DFT results

α-quartz germanium dioxide (No. 152), substitutional yttrium on the germanium site, charge +1, spin 1, about C1 symmetry, nucleus: Ge with 4 O at 1.73 to 1.78 Å, 1.78 Å from the atom with the most spin by r2SCAN on HSE06 geometries (remark: a lower, rearranged state exists; the ground state is unsure) → e²qQ/h of ⁷³Ge -9.13 MHz, net spin within the atom's Voronoi cell -0.008 electrons